HSE run on rutile GeO2 [P42/mnm, No. 136], Hg incorporated on the Ge sublattice, charge -1, spin 1/2, about D2h symmetry, nucleus: Ge with 6 O at 1.85 to 1.90 Å, 3.45 Å from the atom with the most spin, mean of 4 alike (remark: the isotropic part lacks core polarization) finished: principal ⁷³Ge hyperfine value (smallest in size) = 1.66 MHz, principal ⁷³Ge hyperfine value (middle in size) = 2.06 MHz, principal ⁷³Ge hyperfine value (largest in size) = 2.14 MHz
HSE run on zinc-blende SiGe [F-43m], Pd on Si's site, an ordered alloy, charge -1, spin 1/2, about C1 symmetry, nucleus: Ge with 4 Si at 2.40 to 2.41 Å, 6.13 Å from the atom with the most spin (remark: not the lowest state that a search found; the ground state is unsure; sensitive to the k-mesh; rough, as it's sensitive to the k-mesh; the isotropic part lacks core polarization) finished: principal ⁷³Ge hyperfine value (smallest in size) = -11.1 MHz, principal ⁷³Ge hyperfine value (middle in size) = -11.4 MHz, principal ⁷³Ge hyperfine value (largest in size) = -16.3 MHz
HSE run on diamond-cubic Ge [Fd-3m], P on Ge's site next to a vacancy of Ge, at the measured lattice, charge -2, spin 1/2, about Cs symmetry, nucleus: Ge with 3 Ge at 2.48 to 2.53 Å, with the most spin, mean of 2 alike (remark: probably depends on the cell's size; sensitive to the k-mesh; the isotropic part lacks core polarization) finished: principal ⁷³Ge hyperfine value (smallest in size) = -177 MHz, principal ⁷³Ge hyperfine value (middle in size) = -179 MHz, principal ⁷³Ge hyperfine value (largest in size) = -198 MHz